## Ir(111) with a quarter monolayer of O adsorbed at fcc hollows in a (2×2) pattern, surface Ir atom (bonded to H and 9 Ir; 1.2 Å below the adsorbate-free surface's top heavy atom) beside intact adsorbed SiMe3(NHSiMe3), surface coverage 0.98 nm⁻²
r²SCAN ΔSCF on r²SCAN+rVV10 geometries results
remark: its lab check passed, but had no case like this
core-level Ir 4f7/2 binding energy (from the Fermi level, calibrated to one measured line): 60.29 eV
core-level Ir 4f7/2 binding-energy shift (relative to the substrate's own line): -0.52 eV
initial-state part of the Ir 4f7/2 shift (relative to the substrate's own line): -0.54 eV
final-state (screening) part of the Ir 4f7/2 shift (relative to the substrate's own line): 0.02 eV